Simulation summary

According to r2SCAN, Ta4CuGe (space group I422, no. 97) (remark: metallic, and in good metals electrons carry most of the heat) has an electronic thermal conductivity κe at 300 K estimated using the Wiedemann-Franz law of 17 W/(m K), a Pugh's ductility index (B/G) of 1.64, a longitudinal acoustic velocity of 5.21 km/s, a transverse sound velocity of 3.02 km/s, an average acoustic velocity of 3.35 km/s, a Debye temperature TD of 394 K and a minimum lattice thermal conductivity of 0.97 W/(m K).
According to r2SCAN, MoAl5 (space group R-3c, no. 167) (remark: metallic, and in good metals electrons carry most of the heat) has an electronic thermal conductivity κe at 300 K estimated using the Wiedemann-Franz law of 36 W/(m K), a Pugh's ductility index (B/G) of 1.34, a longitudinal acoustic velocity of 7.91 km/s, a transverse sound velocity of 4.84 km/s, an average acoustic velocity of 5.34 km/s, a Debye temperature TD of 643 K and a minimum lattice thermal conductivity of 1.6 W/(m K).
At the r2SCAN level, LaMgGa2Al (space group I-4m2) (remark: metallic, and in good metals electrons carry most of the heat) shows an electronic thermal conductivity κe at 300 K estimated using the Wiedemann-Franz law of 18 W/(m K), a Pugh's ductility index (B/G) of 1.55, a longitudinal acoustic velocity of 5.00 km/s, a transverse sound velocity of 2.94 km/s, an average acoustic velocity of 3.26 km/s, a Debye temperature TD of 350 K and a minimum lattice thermal conductivity of 0.79 W/(m K).
At the r2SCAN level, LaPt4Ag (space group F-43m) (remark: metallic, and in good metals electrons carry most of the heat) shows an electronic thermal conductivity κe at 300 K estimated using the Wiedemann-Franz law of 19 W/(m K), a Pugh's ductility index (B/G) of 2.57, a longitudinal acoustic velocity of 4.10 km/s, a transverse sound velocity of 2.08 km/s, an average acoustic velocity of 2.33 km/s, a Debye temperature TD of 262 K and a minimum lattice thermal conductivity of 0.66 W/(m K).
According to r2SCAN, LaRh2P2 (space group P4/nmm, no. 129) (remark: metallic, and in good metals electrons carry most of the heat) has an electronic thermal conductivity κe at 300 K estimated using the Wiedemann-Franz law of 13 W/(m K), a Pugh's ductility index (B/G) of 2.22, a longitudinal acoustic velocity of 5.70 km/s, a transverse sound velocity of 3.02 km/s, an average acoustic velocity of 3.38 km/s, a Debye temperature TD of 391 K and a minimum lattice thermal conductivity of 0.99 W/(m K).
According to r2SCAN, YPt2B2C (space group I4/mmm, no. 139) (remark: metallic, and in good metals electrons carry most of the heat) has an electronic thermal conductivity κe at 300 K estimated using the Wiedemann-Franz law of 16 W/(m K), a Pugh's ductility index (B/G) of 2.42, a longitudinal acoustic velocity of 5.51 km/s, a transverse sound velocity of 2.84 km/s, an average acoustic velocity of 3.18 km/s, a Debye temperature TD of 405 K and a minimum lattice thermal conductivity of 1.1 W/(m K).
According to r2SCAN, Ti3NbN4 (space group Pm-3m, no. 221) (remark: metallic, and in good metals electrons carry most of the heat) has an electronic thermal conductivity κe at 300 K estimated using the Wiedemann-Franz law of 28 W/(m K), a Pugh's ductility index (B/G) of 1.60, a longitudinal acoustic velocity of 9.51 km/s, a transverse sound velocity of 5.55 km/s, an average acoustic velocity of 6.16 km/s, a Debye temperature TD of 855 K and a minimum lattice thermal conductivity of 2.5 W/(m K).
At the r2SCAN level, ZrNi2Al5 (space group I4/mmm) (remark: metallic, and in good metals electrons carry most of the heat) shows an electronic thermal conductivity κe at 300 K estimated using the Wiedemann-Franz law of 52 W/(m K), a Pugh's ductility index (B/G) of 1.38, a longitudinal acoustic velocity of 7.23 km/s, a transverse sound velocity of 4.39 km/s, an average acoustic velocity of 4.85 km/s, a Debye temperature TD of 593 K and a minimum lattice thermal conductivity of 1.5 W/(m K).